{"formula": "Co16Ni2P9", "sg": "No. 8", "case": "middle dopant pair", "xc": "PBEsol", "density of states within about 0.4 eV of the Fermi level [states/eV per atom]": 0.946, "spin polarisation near the Fermi level [%]": -43.27, "net spin moment of the cell [μB]": 7.151, "largest spin moment on one atom [μB]": 0.923, "interaction energy of the pair (negative for attraction) [eV]": 0.005}
{"formula": "SbSi2Te3Y6", "sg": "No. 2", "case": "Ga substitutional on Si, 1 of 6 replaced", "xc": "PBEsol", "density of states within about 0.4 eV of the Fermi level [states/eV per atom]": 0.287}
{"formula": "IrNZr3", "sg": "No. 63", "xc": "r²SCAN+SOC", "density of states within about 0.4 eV of the Fermi level [states/eV per atom]": 0.534}
{"formula": "1T-Se2Ti", "sg": "No. 164", "case": "Sn substitutional on Se, 1 of 18 replaced", "xc": "r²SCAN+rVV10", "density of states within about 0.4 eV of the Fermi level [states/eV per atom]": 0.493}
{"formula": "As3Pd4Sr2", "sg": "No. 119", "case": "In substitutional on Pd (3-fold site), 1 of 20 replaced", "xc": "HSE06", "density of states within about 0.4 eV of the Fermi level [states/eV per atom]": 0.251}
{"formula": "Mo4Ta5", "sg": "No. 164", "case": "vanadium substitutional on Ta (site 3 of 3), 1 of 20 replaced", "xc": "r²SCAN+SOC", "density of states within about 0.4 eV of the Fermi level [states/eV per atom]": 0.800}
{"formula": "Ge4IrPt3", "sg": "No. 6", "case": "neutral Ge-site vacancy (next to 1 Ir and 5 Pt), 32-atom simulation cell", "xc": "HSE06", "density of states within about 0.4 eV of the Fermi level [states/eV per atom]": 0.197}
{"formula": "Ge2Mo5V", "sg": "No. 115", "case": "neutral O in an interstitial position, 32-atom simulation cell", "xc": "r²SCAN", "density of states within about 0.4 eV of the Fermi level [states/eV per atom]": 0.499}
{"formula": "LaMg9Y2", "sg": "No. 166", "case": "Sr substitutional on La, 1 of 4 replaced", "xc": "AM05", "density of states within about 0.4 eV of the Fermi level [states/eV per atom]": 0.885}
{"formula": "B2 AlCo", "sg": "No. 221", "case": "As substitutional on Co, 1 of 16 replaced", "xc": "r²SCAN", "density of states within about 0.4 eV of the Fermi level [states/eV per atom]": 0.507}
{"formula": "ordered Hf0.5Ti0.5NiSi", "sg": "No. 31", "xc": "TM", "density of states within about 0.4 eV of the Fermi level [states/eV per atom]": 0.474}
{"formula": "Ag18Ca9Cd2Ga16", "sg": "No. 12", "case": "two widely spaced dopants", "xc": "WC", "density of states within about 0.4 eV of the Fermi level [states/eV per atom]": 0.479}
{"formula": "In4MgSe8Sn", "sg": "No. 160", "case": "neutral In-site vacancy (4-fold site), 28-atom simulation cell", "xc": "TM", "density of states within about 0.4 eV of the Fermi level [states/eV per atom]": 0.103}
{"formula": "NbSe4Te4W3", "sg": "No. 6", "xc": "LDA", "density of states within about 0.4 eV of the Fermi level [states/eV per atom]": 0.383}
{"formula": "CuIr2Ta", "sg": "No. 123", "case": "Mo substitutional on Ta, 1 of 8 replaced", "xc": "HSE06", "density of states within about 0.4 eV of the Fermi level [states/eV per atom]": 0.234}
{"formula": "AsC2SbTa4", "sg": "No. 187", "xc": "r²SCAN", "density of states within about 0.4 eV of the Fermi level [states/eV per atom]": 0.351}
{"formula": "Nb3Au", "sg": "Pm-3n", "case": "Sb substituting for Nb, 2.08% Sb", "xc": "TM", "density of states within about 0.4 eV of the Fermi level [states/eV per atom]": 1.098}
{"formula": "cubic perovskite BaFeO3", "case": "Cu substitutional on Fe, 1 of 7 replaced", "xc": "r²SCAN", "remark": "doubtful: the cells may differ in a second way, such as a distortion that only some of them made, so their differences needn't come from the stated change", "density of states within about 0.4 eV of the Fermi level [states/eV per atom]": 0.123, "spin polarisation near the Fermi level [%]": 50.03, "largest spin moment on one atom [μB]": 2.983}
{"formula": "AlPd4ZnZr2", "sg": "No. 164", "xc": "mBEEF", "density of states within about 0.4 eV of the Fermi level [states/eV per atom]": 0.553}
{"formula": "SbSc2Se", "sg": "No. 62", "case": "Mo substitutional on Sb, 1 of 8 replaced", "xc": "LDA", "density of states within about 0.4 eV of the Fermi level [states/eV per atom]": 0.495}
{"formula": "RuNiAl12", "sg": "Amm2", "case": "neutral Al vacancy (next to 10 Al and 1 Ni), 42-atom cell", "xc": "r²SCAN+SOC", "density of states within about 0.4 eV of the Fermi level [states/eV per atom]": 0.343}
{"formula": "Hf2PdNi3Al2", "sg": "P-4m2", "case": "Mn substituting for Ni (site 2 of 3), 1 in 12", "xc": "r²SCAN", "density of states within about 0.4 eV of the Fermi level [states/eV per atom]": 0.605}
{"formula": "Al2As2B5N5", "sg": "No. 160", "case": "P substitutional on N (site 4 of 5), 5% P doping", "xc": "vdW-DF-cx", "density of states within about 0.4 eV of the Fermi level [states/eV per atom]": 0.075}
{"formula": "AgInPt6", "sg": "No. 123", "case": "Ni substitutional on Ag, 1 of 4 replaced", "xc": "r²SCAN", "density of states within about 0.4 eV of the Fermi level [states/eV per atom]": 0.854}
{"formula": "S3SrY2", "sg": "No. 164", "xc": "r²SCAN+SOC", "density of states within about 0.4 eV of the Fermi level [states/eV per atom]": 0.303}
{"formula": "BaIr2PdGa4", "sg": "R-3m", "xc": "LDA", "remark": "doubtful", "density of states within about 0.4 eV of the Fermi level [states/eV per atom]": 0.378}
{"formula": "Mo6PtAg", "sg": "Pm-3", "case": "neutral Ag-on-Pt antisite, 32-atom cell", "xc": "rSCAN", "density of states within about 0.4 eV of the Fermi level [states/eV per atom]": 0.856}
{"formula": "C2Cr3Mo", "sg": "No. 42", "xc": "PBEsol", "density of states within about 0.4 eV of the Fermi level [states/eV per atom]": 0.849, "energy of mixing from Cr2C and Mo2C in the I4/mcm structure [meV/atom]": 59.16}
{"formula": "Au3Cu2", "sg": "P-3m1", "xc": "r²SCAN-L", "density of states within about 0.4 eV of the Fermi level [states/eV per atom]": 0.316}
{"formula": "Ir2NiCu2Al3", "sg": "Cmm2", "case": "neutral Ir-on-Cu antisite, 32-atom cell", "xc": "r²SCAN", "density of states within about 0.4 eV of the Fermi level [states/eV per atom]": 0.488}
{"formula": "BaIn6Pt4", "sg": "No. 187", "xc": "HSE06", "density of states within about 0.4 eV of the Fermi level [states/eV per atom]": 0.284}
{"formula": "Fe3Mg2P", "sg": "No. 166", "case": "neutral Fe-site vacancy, 24-atom simulation cell", "xc": "PBEsol+SOC", "remark": "not the ground state", "density of states within about 0.4 eV of the Fermi level [states/eV per atom]": 0.811, "net spin moment of the cell [μB]": 18.71, "largest spin moment on one atom [μB]": 1.860, "largest orbital moment on one atom, in size [μB]": 0.058}